## isolated W adatom on Cu(100) whose top layer contains In at a fraction of 1/4
r2SCAN+rVV10 results
remark: this method missed its lab check on metal adatoms; the adatom is metastable, as it's lower once it enters or rearranges the surface; functionals disagree on its spin; the added element's arrangement is assumed
adatom adsorption energy E_ads (gas-phase atom as zero, negative if bound): -3.258 eV

## isolated copper adatom on the (110) surface of tungsten subjected to 1.5% tensile biaxial strain
PBEsol results
remark: the same calculation in r2SCAN+rVV10 missed its lab check on metal adatoms
adatom adsorption energy E_ads (gas-phase atom as zero, negative if bound): -3.932 eV

## a single Cu adatom on Ru(0001) with Ag in a quarter of its top layer
PBEsol results
remark: the same calculation in r2SCAN+rVV10 missed its lab check on metal adatoms; the added element's arrangement is assumed
adatom adsorption energy E_ads (gas-phase atom as zero, negative if bound): -3.621 eV

## isolated ruthenium adatom on the (110) surface of tantalum subjected to 1.5% tensile biaxial strain
RPBE results
remark: the same calculation in r2SCAN+rVV10 missed its lab check on metal adatoms
adatom adsorption energy E_ads (gas-phase atom as zero, negative if bound): -6.420 eV